{"formula": "Sr-site-substituted SrHfO3 in the perovskite structure (1 Cd per 8 f.u.)", "case": "P-4m2, stress-free, axes apc ≤ bpc ≤ cpc", "xc": "PBEsol on r2SCAN+rVV10 geometries", "remark": "not checked against measurements", "average BEC of Sr along a [e]": 2.49, "mean Born effective charge Z*bb of Sr [e]": 2.49, "average Born effective charge of Sr along the c axis [e]": 2.61, "average BEC of Cd along a [e]": 2.33, "mean Born effective charge Z*bb of Cd [e]": 2.33, "average Born effective charge of Cd along the c axis [e]": 2.74}
{"formula": "zinc-blende GaAs", "sg": "F-43m", "case": "N on As's site next to Sn on Ga's site, charge 0, spin 1/2, about C3v symmetry, nucleus: Ga with 4 As at 2.45 to 2.47 Å, 5.95 Å from the atom with the most spin, mean of 3 alike", "xc": "DD-PBE0 on HSE06 geometries", "remark": "a mean over unlike nuclei or directions; the isotropic part lacks core polarization", "isotropic hf interaction constant a of ⁶⁹Ga [MHz]": 39.5, "⁶⁹Ga anisotropic hyperfine parameter b (A∥ = a + 2b) [MHz]": 1.07}
{"formula": "surface reaction MoOCl3_ads → MoCl3_ads + O_ads on Mo(110) with 3.6 × 10¹⁴ cm⁻² of preadsorbed C2H5", "case": "periodic surface cell of 1.12 square nanometres", "xc": "r2SCAN+rVV10//rev-vdW-DF2", "remark": "the same calculation in rev-vdW-DF2 missed its lab check on clean surfaces' barriers; it may split as it lands; the layer rearranges into a higher form than its reference, and a lower one may exist; only an estimate, as no saddle converged", "ETS − EIS, with the adsorbed reactant as initial state [eV]": 0.39}
{"formula": "rs-CaO (16-f.u. supercell, 4 Ca replaced with Mg)", "case": "one quasi-random structure, cell and atomic positions fully optimized", "xc": "DFT-LDA", "remark": "not checked against measurements", "total energy minus that of 0.75 rock-salt CaO + 0.25 rock-salt MgO [meV per formula unit]": 138.1}